[LAK on r²SCAN geometries] In-Ga-O in the amorphous phase (In:Ga at. ratio 1:2), Ga atom (neighbours O at 1.88, 1.90, 1.94, 1.97 and 2.19 Å; nearest metal In at 3.12 Å; 3.05 Å from the defect) at an O vacancy holding two H (charge +1; as two H on metals; the missing O was bonded to 1 In and 2 Ga; nearest metals Ga at 1.8 Å, In at 2.4 Å, In at 3.1 Å, Ga at 3.3 Å and Ga at 3.4 Å) (remark: a learned potential made the glass; the isotropic part lacks core polarization; this form is never the stable one in HSE06): ⁶⁹Ga Fermi-contact hyperfine constant = -34.8 MHz, principal ⁶⁹Ga hyperfine coupling constant of smallest magnitude = -31.2 MHz, intermediate-magnitude principal component of the gallium-69 hyperfine interaction = -35.9 MHz, largest-magnitude principal value of the ⁶⁹Ga hyperfine tensor = -37.2 MHz
[HSE06 on r²SCAN geometries] a-InGaZnO4, Ga atom (neighbours O at 1.88, 1.91, 1.95, 1.99 and 2.17 Å; nearest metal Zn at 3.07 Å; 4.42 Å from the defect) at an O vacancy (charge +1; the missing O was bonded to 3 In and 1 Ga; nearest metals In at 2.1 Å, In at 2.2 Å, In at 2.3 Å, Ga at 2.3 Å and Ga at 3.3 Å) (remark: not checked against measurements; a learned potential made the glass; it may ionize in a larger cell; this method's Ga and In couplings were 30 to 70% too small in two measured radicals; the isotropic part lacks core polarization; this form is never the stable one in HSE06): ⁶⁹Ga Fermi-contact hyperfine constant = 90.0 MHz, principal ⁶⁹Ga hyperfine coupling constant of smallest magnitude = 87.0 MHz, intermediate-magnitude principal component of the gallium-69 hyperfine interaction = 87.0 MHz, largest-magnitude principal value of the ⁶⁹Ga hyperfine tensor = 95.0 MHz